DFT results

DFT-PBEsol gives ZnMgSi2N4 (Pc) (uniaxially strained by -1.2% along [010]) a mean atomic volume of 10.4 Å3/atom. DFT-PBE gives Ru4NbTaTi2 (P4/mmm) (+1.6% (001) biaxial strain) a mean atomic volume of 15.5 Å3/atom. r2SCAN+rVV10 gives NbTaZr2N4 (Pmm2) a mean atomic volume of 11.3 Å3/atom. MACE-MPA-0 (machine-learned potential) predicts that MoMn5Ir2 (Amm2) (+0.8% biaxial strain in the (010) plane) has a mean atomic volume of 12.9 Å3/atom. DFT (LDA) gives InScN2 (R-3m) (uniaxially strained by -0.75% along [0001]) a mean atomic volume of 11.6 Å3/atom. MACE-MPA-0 (machine-learned potential) gives NbTi2HfSi4 (Pmmm) (+2.4% (001) biaxial strain) a mean atomic volume of 16.1 Å3/atom. SCAN predicts that TaHfRu4Si4 (P4/mmm) has a mean atomic volume of 14.8 Å3/atom. DFT (LDA) gives HgPbS2 (I4/mcm) a mean atomic volume of 21.6 Å3/atom.